DFT results

[GGA-PBEsol] InGa₆As₇ (R3m, rhombohedral): formation energy = -0.3 eV atom⁻¹
[SevenNet-l3i5 (machine-learned potential)] Co₃CuInBi (P3m1, trigonal): formation energy = 0.3 eV atom⁻¹
[r2SCAN meta-GGA] In₃Al₂N₂As₃ (R3m, rhombohedral): formation energy = -0.3 eV atom⁻¹
[SevenNet-0 (machine-learned potential)] Ir₃Co₄ (Imm2, orthorhombic) (remark: not the ground state): formation energy = 0.1 eV atom⁻¹
[r2SCAN meta-GGA] CoPt3 (I4/mmm): formation energy = -0.1 eV atom⁻¹
[DFT-LDA] ScSb₃Se₄Te₂ (Cm, monoclinic) (remark: doubtful: it includes the strain energy of another functional's geometry): formation energy = -0.5 eV atom⁻¹
[GGA-PBEsol] BaRu2AsP (I4mm): formation energy = -0.8 eV atom⁻¹
[r2SCAN meta-GGA] Mn3FePb2F12 (C2): formation energy = -2.7 eV atom⁻¹
[HSE06 hybrid DFT] ordered In₀.₇₅Ga₀.₂₅As₀.₅Sb₀.₅ (Pmm2, orthorhombic) (remark: doubtful: it includes the strain energy of another functional's geometry): formation energy = -0.3 eV atom⁻¹
[GGA-PBEsol] Cs₄AuI₂Cl (P1̄, triclinic): formation energy = -1.4 eV atom⁻¹
[WC] TiRu₅Al₄ (P4/mmm, tetragonal) (remark: doubtful: it includes the strain energy of another functional's geometry): formation energy = -0.7 eV atom⁻¹
[PET-OMat-S (machine-learned potential)] ZrPdSi (P-62m): formation energy = -1.0 eV atom⁻¹
[rev-vdW-DF2] Sc₂OS₂ (P4/nmm, tetragonal) (remark: doubtful: it includes the strain energy of another functional's geometry): formation energy = -2.6 eV atom⁻¹
[GGA-PBEsol] CdHg4Se2Te3 (C2/m): formation energy = -0.1 eV atom⁻¹
[PET-OMat-S (machine-learned potential)] Ga₃As₂Sb (P3̄m1, trigonal): formation energy = 0.0 eV atom⁻¹
[MACE-MPA-0 (machine-learned potential)] Ti₄CoHg (P4/mmm, tetragonal): formation energy = -0.2 eV atom⁻¹
[HSE06 hybrid DFT] ScHf2TaC4 (P2/m) (remark: doubtful: it includes the strain energy of another functional's geometry): formation energy = -0.9 eV atom⁻¹
[DFT-LDA] CsNa₂TaTeSe₃ (Cm, monoclinic) (remark: doubtful: it includes the strain energy of another functional's geometry): formation energy = -0.9 eV atom⁻¹
[HSE06 hybrid DFT] Mn₄Pt₂CuAg (C222, orthorhombic): formation energy = -0.5 eV atom⁻¹
[GGA-PBEsol] Na₂HgSnCl₆ (R3, rhombohedral): formation energy = -1.3 eV atom⁻¹
[OFR2] Au₂ZnGa₃ (Pn3̄m, cubic) (remark: doubtful: it includes the strain energy of another functional's geometry): formation energy = -0.2 eV atom⁻¹
[GGA-PBEsol] Zn3Sn3Se4Te2 (C2/m): formation energy = -0.3 eV atom⁻¹
[MACE-MPA-0 (machine-learned potential)] Ti₃PO₂ (P3̄m1, trigonal) (remark: doubtful: it relaxed to a cell whose proportions differ from the given one's by over 8%): formation energy = -1.9 eV atom⁻¹
[HSE06 hybrid DFT] Be₃CdMg₃S₇ (R3m, rhombohedral) (remark: doubtful: it includes the strain energy of another functional's geometry): formation energy = -1.1 eV atom⁻¹